Calculated properties

Nb2RhCo (P4/mmm, no. 123), neutral Co monovacancy, 32-atom cell by DFT-PBEsol -> electronic DOS in a window of about ±0.4 eV centered on the Fermi energy 1.020 states/eV per atom
NbNi5 (F-43m), V substituting for Nb, 1 in 4 by DFT (r2SCAN) -> electronic DOS in a window of about ±0.4 eV centered on the Fermi energy 0.920 states/eV per atom
AlB2-type TaB2 (P6/mmm) by WC -> electronic DOS in a window of about ±0.4 eV centered on the Fermi energy 0.314 states/eV per atom
Sr2AuCu3As4 (P-4m2, no. 115), Al at the As position (site 1 of 3), 1 in 16 by DFT-PBEsol -> electronic DOS in a window of about ±0.4 eV centered on the Fermi energy 0.322 states/eV per atom
Ag2Cu3NiSn2 (Pmm2) by vdW-DF2 -> electronic DOS in a window of about ±0.4 eV centered on the Fermi energy 0.354 states/eV per atom
ordered Ba0.75Sr0.25Mg2 (R3m, no. 160), Li at the Mg position (site 4 of 4), 1 in 32 by r2SCAN+SOC -> electronic DOS in a window of about ±0.4 eV centered on the Fermi energy 0.832 states/eV per atom
Sc8C3NS3 (R-3m, no. 166), neutral native S interstitial, 30-atom cell by DFT-PBEsol -> electronic DOS in a window of about ±0.4 eV centered on the Fermi energy 0.248 states/eV per atom
Ca3Mg2Al (Cmmm, no. 65), neutral Ca monovacancy (next to 3 Al, 6 Ca and 5 Mg), 36-atom cell by HISS -> electronic DOS in a window of about ±0.4 eV centered on the Fermi energy 0.569 states/eV per atom
MgZnGa (P-6m2, no. 187), Li at the Zn position, 1 in 12 by r2SCAN+D3(BJ) -> electronic DOS in a window of about ±0.4 eV centered on the Fermi energy 0.264 states/eV per atom
Zr2PdAl3 (R-3m, no. 166), vanadium at the Zr position, 1 in 8 by hybrid DFT (HSE06) -> electronic DOS in a window of about ±0.4 eV centered on the Fermi energy 0.470 states/eV per atom, near-E_F spin polarization -6.06 %, total spin magnetic moment of the cell 3.589 Bohr magnetons, maximum spin magnetic moment on a single atom 2.804 Bohr magnetons
4Hc-tantalum diselenide (P6_3mc, no. 186), I at the Se position (site 2 of 4), 1 in 24 by DFT (LDA) -> electronic DOS in a window of about ±0.4 eV centered on the Fermi energy 0.665 states/eV per atom
Ca4MgAg (P4/mmm, no. 123) by GAM -> electronic DOS in a window of about ±0.4 eV centered on the Fermi energy 0.891 states/eV per atom
MgPd5Te (P4/mmm, no. 123), neutral Te monovacancy, 28-atom cell by DFT-PBEsol -> electronic DOS in a window of about ±0.4 eV centered on the Fermi energy 0.554 states/eV per atom
Mg3Pd2Ag3 (P-62m, no. 189), neutral Ag monovacancy, 24-atom cell by optB88-vdW -> electronic DOS in a window of about ±0.4 eV centered on the Fermi energy 0.319 states/eV per atom
CaAg3Ga3 (P2_1/m, no. 11) by HSE12s -> electronic DOS in a window of about ±0.4 eV centered on the Fermi energy 0.320 states/eV per atom
L12 FePd3 by DFT (LDA) -> electronic DOS in a window of about ±0.4 eV centered on the Fermi energy 1.181 states/eV per atom, near-E_F spin polarization -54.25 %, maximum spin magnetic moment on a single atom 3.144 Bohr magnetons; vs experiment: ordered moment 2.86 μB (for Fe, ordered alloy, neutron diffraction)
La2Pd4BiSb3 (P-4m2), Au substituting for Pd (site 2 of 3), 1 in 16 by r2SCAN+SOC -> electronic DOS in a window of about ±0.4 eV centered on the Fermi energy 0.400 states/eV per atom
Pd2Si (palladium silicide) (P31m, no. 157), Al at the Pd position (4-fold site), 1 in 18 by GAM -> electronic DOS in a window of about ±0.4 eV centered on the Fermi energy 0.208 states/eV per atom
W2As3 (C2/m, no. 12), Li at the W position (6-fold site), 1 in 12 by DFT (r2SCAN) -> electronic DOS in a window of about ±0.4 eV centered on the Fermi energy 0.337 states/eV per atom
Au2Ag7 (P-62m, no. 189), Pt at the Ag position (11-fold site), 1 in 21 by rVV10 -> electronic DOS in a window of about ±0.4 eV centered on the Fermi energy 0.292 states/eV per atom
Y4GaTeSe2 (P2/m), neutral Te vacancy, 32-atom cell by vdW-DF3-opt2 -> electronic DOS in a window of about ±0.4 eV centered on the Fermi energy 0.438 states/eV per atom
La2Ru3Ni (R-3m, no. 166), neutral Ni monovacancy, 24-atom cell by HSEsol -> electronic DOS in a window of about ±0.4 eV centered on the Fermi energy 0.508 states/eV per atom
LaIr2Al3 (Cmcm, no. 63), neutral Ir antisite on the Al site (9-fold site), 24-atom cell by hybrid DFT (HSE06) -> electronic DOS in a window of about ±0.4 eV centered on the Fermi energy 0.398 states/eV per atom
SrMg2In6 (Immm, no. 71), neutral In monovacancy (5-fold site), 36-atom cell by r2SCAN+D3(BJ) (remark: doubtful: a label or description may not fit the structure that was computed) -> electronic DOS in a window of about ±0.4 eV centered on the Fermi energy 0.356 states/eV per atom